Calculated properties

Q: What does PBEsol ΔSCF on r2SCAN+rVV10 geometries give for a surface Si atom (bonded to H and 3 N; 0.2 Å below the adsorbate-free surface's top heavy atom; one of 2 alike) beside reacted Si2H6 (split into SiH2 (on N and Si), H (on Si) and SiH3 (on N and Si)) on bare (0001) β-Si3N4 (surface concentration Γ = 0.67 nm⁻²) (remark: its lab check passed, but had no case like this; the surface is metastable, as it has a lower form; other products may be lower)?
A: The Si 2p3/2 BE (vs. E_vac of the adsorbate-free surface, one-point calibration to experiment) is 106.84 eV and the ΔE_B(Si 2p3/2) relative to the substrate line is 0.12 eV.